{"compound": "K2LiInAs2", "space_group": "Cmce", "system": "K vacancy, Wyckoff 8e, x = 0.25, y = 0.18, z = 0.25", "method": "r2SCAN+rVV10 with HSE06 band edges", "ε(0/1-) − Ev [eV]": 0.07, "Ec − ε(0/1-) [eV]": 1.35}
{"compound": "tetragonal lead titanate", "system": "interstitial H atom", "method": "HSE06", "ε(1+/0) − Ev [eV]": 2.74, "Ec − ε(1+/0) [eV]": 0.38, "ε(0/1-) − Ev [eV]": 2.99, "Ec − ε(0/1-) [eV]": 0.13}
{"compound": "α-terbium disilicate", "system": "(001) surface plane, top layer O, then O, O and Si, from the bulk band edges", "method": "r2SCAN", "remark": "4f levels left out", "conduction band minimum below the vacuum level [eV]": 1.90}
{"compound": "BN", "space_group": "F-43m", "system": "Be on B's site", "method": "HSE06", "total magnetic moment in charge state -1 [μB]": 0}
{"compound": "YRuO3", "space_group": "Pnma", "system": "(100) surface plane, top layer 2 O, then Y", "method": "r2SCAN", "perpendicular relaxation of the outermost oxygen atoms away from the slab's central plane [Å]": -0.14}
{"compound": "SrRu0.25Hf0.75O3", "space_group": "I4/mcm", "system": "random solid solution", "method": "r2SCAN", "remark": "The cell didn't keep the structure that is given, since the atoms of one kind of site moved 0.27 Å together, so its values are those of a distorted form", "mixing energy [meV atom⁻¹]": -2.1, "symmetric Margules parameter W [eV per shared site]": -0.056, "net spin magnetic moment per atom [μ_B/atom]": 0.10, "D_calc [g/cm3]": 7.38, "excess volume relative to Vegard's law [%]": -0.1}
{"compound": "Ba2LaNbO6", "space_group": "C2/m", "system": "substitutional F impurity at the O site, 4i Wyckoff site with reduced coordinates (0.27, 0, 0.2)", "method": "r2SCAN with HSE06 band edges", "remark": "further charges may be stable", "photoluminescence linewidth at room temperature for recombination of a valence-band hole with the defect in charge state 0 [eV]": 0.66}
{"compound": "LaPt", "space_group": "Cmcm", "system": "(001) surface plane, top layer LaPt, then LaPt", "method": "r2SCAN", "perpendicular relaxation of the outermost lanthanum atoms away from the slab's central plane [Å]": -0.06, "perpendicular relaxation of the outermost platinum atoms away from the slab's central plane [Å]": -0.18}